Computed values

C2 adsorbed on the mixed aluminum/cobalt-terminated (110) face of CoAl already covered with 3.3 iodine atoms per square nanometer, surface cell area 0.91 nm² | RPBE//rev-vdW-DF2 (remark: the same calculation in rev-vdW-DF2 missed its lab check on clean surfaces; the program warned about an electronic state) | coverage-induced change in adsorption energy from the clean surface (positive if weaker) -0.10 eV
SiH$_{3}$N(CH$_{3}$)$_{2}$ adsorbed on a silicon-terminated NbSi$_{2}$(10$\bar{1}$2) slab precovered with 5.2 iodine atoms per nm², surface cell area 1.53 nm² | r2SCAN+rVV10//rev-vdW-DF2 (remark: the same calculation in rev-vdW-DF2 missed its lab check on clean surfaces; an adsorbed state may be short-lived; it may split as it lands; it binds differently on the clean surface) | coverage-induced change in adsorption energy from the clean surface (positive if weaker) 1.01 eV
SiHCl3 adsorbed on Si-terminated CoSi2(111) precovered with 5.4 Co per nm², 1.12 nm² cell | r2SCAN+rVV10//rev-vdW-DF2 (remark: the same calculation in rev-vdW-DF2 missed its lab check on clean surfaces; may include the slab's own magnetism; it may split as it lands; it binds differently on the clean surface) | coverage-induced change in adsorption energy from the clean surface (positive if weaker) -0.55 eV
H$_{2}$ on the Al/Rh-terminated (110) surface of RhAl at an initial CH$_{3}$ coverage of 8.9 nm⁻², surface cell area 1.01 nm² | RPBE//rev-vdW-DF2 (remark: the same calculation in rev-vdW-DF2 missed its lab check on clean surfaces; it may split as it lands; it binds differently on the clean surface) | coverage-induced change in adsorption energy from the clean surface (positive if weaker) 0.32 eV
Si$_{2}$H$_{6}$ on the Ni/Si-terminated (111) surface of NiSi at an initial CH$_{2}$CHCH$_{2}$ coverage of 1.7 nm⁻², surface cell area 1.16 nm² | RPBE//rev-vdW-DF2 (remark: the same calculation in rev-vdW-DF2 missed its lab check on clean surfaces; an adsorbed state may be short-lived; it may split as it lands; it binds differently on the clean surface) | coverage-induced change in adsorption energy from the clean surface (positive if weaker) -0.12 eV
AlH3(N(CH3)3) adsorbed on Al/Ni-terminated NiAl(110) precovered with 1.2 iPr-dad per nm², 1.64 nm² cell, iPr-dad: 1,4-diisopropyl-1,4-diazabutadiene | RPBE//rev-vdW-DF2 (remark: the same calculation in rev-vdW-DF2 missed its lab check on clean surfaces; the clean surface's cell may differ in width) | coverage-induced change in adsorption energy from the clean surface (positive if weaker) 0.93 eV
OH adsorbate on the Rh(111) slab with a pre-existing adlayer of 1.9 Cp rings/nm², surface cell area 1.57 nm² | RPBE//rev-vdW-DF2 (remark: the same calculation in rev-vdW-DF2 missed its lab check on clean surfaces; the clean surface's cell may differ in width) | coverage-induced change in adsorption energy from the clean surface (positive if weaker) -0.02 eV
Mo(N(CH$_{3}$)$_{2}$)4 adsorbed on Mo(321) pre-covered by 10.8 O atoms nm⁻², surface cell area 1.67 nm² | RPBE//rev-vdW-DF2 (remark: the same calculation in rev-vdW-DF2 missed its lab check on clean surfaces; the layer rearranges into a higher form than its reference, and a lower one may exist; an adsorbed state may be short-lived) | coverage-induced change in adsorption energy from the clean surface (positive if weaker) 1.03 eV
CH$_{3}$CHOH(ads) on Ru(0001) with an initial acetylacetonate coverage of 2.5 per nm², 1.59 nm² cell, acac: acetylacetonate | rev-vdW-DF2 (remark: this method missed its lab check on clean surfaces; the clean surface's cell may differ in width) | coverage-induced change in adsorption energy from the clean surface (positive if weaker) 0.25 eV
atomic Cl adsorbed on Co/Si-terminated CoSi(100) precovered with 1.9 (Cp) per nm², surface cell area 1.56 nm² | optB88-vdW//rev-vdW-DF2 (remark: the same calculation in rev-vdW-DF2 missed its lab check on clean surfaces; the clean surface's cell may differ in width) | coverage-induced change in adsorption energy from the clean surface (positive if weaker) -0.12 eV
MoH2Cp2 adsorbed on Si-terminated tetragonal MoSi2(112) precovered with 3.0 (Cp) per nm², surface cell area 1.65 nm² | rev-vdW-DF2 (remark: this method missed its lab check on clean surfaces; an adsorbed state may be short-lived; the search may have missed a lower arrangement of the layer; it binds differently on the clean surface) | coverage-induced change in adsorption energy from the clean surface (positive if weaker) 0.44 eV
SiH2Cl2 adsorbed on Si-terminated MnP-type RhSi(011) (axes b < a < c) precovered with 4.4 CH2CHCH2 per nm², surface cell area 1.58 nm² | r2SCAN+rVV10//rev-vdW-DF2 (remark: the same calculation in rev-vdW-DF2 missed its lab check on clean surfaces; an adsorbed state may be short-lived) | coverage-induced change in adsorption energy from the clean surface (positive if weaker) 0.14 eV
AlH(CH3) adsorbed on Al/Sc-terminated Al3Sc(111) precovered with 8.6 CH3 per nm², 1.16 nm² cell | rev-vdW-DF2 (remark: this method missed its lab check on clean surfaces; the layer rearranges into a higher form than its reference, and a lower one may exist; an adsorbed state may be short-lived) | coverage-induced change in adsorption energy from the clean surface (positive if weaker) 1.56 eV
O$_{2}$ adsorbate on the Ir(111) slab with a pre-existing adlayer of 1.2 Cp rings/nm², surface cell area 1.61 nm² | RPBE//rev-vdW-DF2 (remark: the same calculation in rev-vdW-DF2 missed its lab check on clean surfaces; the clean surface's cell may differ in width) | coverage-induced change in adsorption energy from the clean surface (positive if weaker) 0.09 eV
SiH$_{2}$I$_{2}$ at Ni-terminated Ni$_{2}$Si(100) (δ phase, b < a < c axis convention) precovered by 13.4 Si per nm², surface cell area 1.05 nm² | RPBE//rev-vdW-DF2 (remark: the same calculation in rev-vdW-DF2 missed its lab check on clean surfaces; an adsorbate has partly split; an adsorbed state may be short-lived; it may split as it lands; it binds differently on the clean surface) | coverage-induced change in adsorption energy from the clean surface (positive if weaker) 1.64 eV
HF adsorbed on Ru/Si-terminated CsCl-type RuSi(110) precovered with 10.3 F per nm², 0.97 nm² cell | rev-vdW-DF2 (remark: this method missed its lab check on clean surfaces; the surface itself rearranges; the layer rearranges into a lower form than its reference; the layer has a lower arrangement that the search missed; the search may have missed a lower arrangement of the layer; may include a further rebuilding of the surface; the layer is metastable; it binds differently on the clean surface) | coverage-induced change in adsorption energy from the clean surface (positive if weaker) -0.40 eV